Crystal & System & Theory & Remark & Reaction energy of the conversion [eV] \\
\hline
clean (0001)-oriented α-Al$_2$O$_3$ slab & reaction Al* + GeCl4(g) → [1 Ge in Al's place, with 1 Cl adsorbed]* + AlCl3(g) at a top Al atom (originally bonded to 3 O), 1.37 nm² cell & rev-vdW-DF2//r²SCAN+rVV10 & not checked against measurements & -0.24 \\
unpassivated CoO(100) surface & reaction Co* + HfCl4(g) → [1 Hf in Co's place, with 2 Cl adsorbed]* + CoCl2(g) at a top Co atom (originally bonded to 5 O), 1.42 nm² cell & rev-vdW-DF2//r²SCAN+rVV10 & not checked against measurements; its electronic state is in doubt & -1.74 \\